With r2SCAN, we obtain for TlZn3GaO6 [R3m] a calculated density of 7.05 g/cm3, an E_hull (compound itself excluded from the hull) of 28 meV per atom and a cohesive energy per atom of 3.93 eV/atom.

Calculations on the (11-21) surface of YNiIn [P-62m] (no spin) with r2SCAN yield a surface energy per unit area of 1.20 J/m².